We ran r2SCAN on monoclinic Pt$_{3}$Cu$_{7}$ (Cm) and found that its volume per atom is 12.8 Å³/atom.